cubic O3SrTi, P = 2 GPa / PBEsol / unit-cell edge length a 3.882 Å / crystal density 5.207 g/cm^3 / avg. NN distance rNN 2.102 Å / minimum first-shell coordination distance d_min of Sr 2.745 Å / d_max from Sr to its first coordination shell 2.745 Å / volumetric strain -1.043 %; vs experiment: O3SrTi (Pm-3m) at ambient pressure: density 5.12 g/cm³ (293 K); O3SrTi (cubic perovskite, Pm-3m) at ambient pressure: a = 3.905 Å (above 105 K)